Computed values

r2SCAN predicts that NbMo3Ru4 (space group P-6m2) has an atomic volume of 14.9 Å^3/atom.
r²SCAN+D4 gives InGaNAs (space group No. 160) (-1% isotropic strain within the (0001) plane) an atomic volume of 18.6 Å^3/atom.
optPBE-vdW gives Ce₃SnO₈ (space group No. 221) an atomic volume of 13.3 Å^3/atom.
PET-MAD-S 1.6 (machine-learned potential) gives Ra2SrS3 (space group Immm) an atomic volume of 32.9 Å^3/atom.
PET-MAD-S 1.6 (machine-learned potential) predicts that ordered Zr₀.₅Ti₀.₅N (space group No. 174) has an atomic volume of 11.8 Å^3/atom.
MACE-MPA-0 (machine-learned potential) gives B₃AlN₃As (space group No. 6) (remark: doubtful: it relaxed to a cell whose proportions differ from the given one's by over 8%) an atomic volume of 10.7 Å^3/atom.
LDA gives B8 BaO (-3% isotropic strain within the (112̄0) plane) an atomic volume of 19.0 Å^3/atom.
r2SCAN predicts that GaAlBAs₃ (space group No. 156) has an atomic volume of 19.8 Å^3/atom.